Computed values

compound	space group	system	functional	remark	result
monoclinic HfO2	P21/c	Ca on Hf's site next to Ta on Hf's site, charge -2, spin 1/2, about C1 symmetry, nucleus: O with 1 Hf at 1.98 Å, 1 Ta at 1.99 Å and 1 Ca at 2.33 Å, 1.99 Å from the atom with the most spin	HSE	-	isotropic hyperfine interaction with the oxygen-17 nucleus 5.54 MHz; uniaxial hyperfine constant b of the oxygen-17 nucleus (A∥ = a + 2b) -3.75 MHz; net unpaired spin inside the atomic Voronoi polyhedron 0.041 electrons; s-projected spin magnetization within the atom's PAW sphere -0.001 electrons; Np↑ − Np↓ in the atom's PAW sphere 0.002 electrons
sapphire (aluminum(III) oxide)	-	Mg(Al)–Ga(Al), charge +2, spin 3/2, about C1 symmetry, nucleus: O with 3 Al at 1.90 to 2.00 Å, with the most spin	PBEsol on HSE06 geometries	-	isotropic hyperfine interaction with the oxygen-17 nucleus -9.72 MHz; uniaxial hyperfine constant b of the oxygen-17 nucleus (A∥ = a + 2b) -28.9 MHz; ¹⁷O quadrupolar coupling constant CQ -7.82 MHz; net unpaired spin inside the atomic Voronoi polyhedron 0.619 electrons
baddeleyite (zirconium(IV) oxide)	-	H(i)–Cl(O), charge +1, spin 1/2, on the O site with 3 Zr at a mean 2.09 Å, about C1 symmetry, nucleus: O with 4 Zr at 2.14 to 2.27 Å, 2.2 Å from the atom with the most spin	PBEsol on HSE06 geometries	this charge is never the stable one	isotropic hyperfine interaction with the oxygen-17 nucleus 2.32 MHz; uniaxial hyperfine constant b of the oxygen-17 nucleus (A∥ = a + 2b) -2.50 MHz; ¹⁷O quadrupolar coupling constant CQ -0.75 MHz; net unpaired spin inside the atomic Voronoi polyhedron 0.030 electrons
ordered Hf0.5Zr0.5O2	#7	Si(Hf)–N(O), polar orthorhombic phase, Hf and Zr in alternate (001) planes, charge +2, spin 1/2, on the O site with 2 Hf and 2 Zr at a mean 2.19 Å, about C1 symmetry, nucleus: O with 1 Hf at 2.07 Å and 2 Zr at 2.11 to 2.18 Å, 2.51 Å from the atom with the most spin	r2SCAN on HSE06 geometries	in a test radical the isotropic part was over 25% off the all-electron value	isotropic hyperfine interaction with the oxygen-17 nucleus -29.2 MHz; uniaxial hyperfine constant b of the oxygen-17 nucleus (A∥ = a + 2b) -10.9 MHz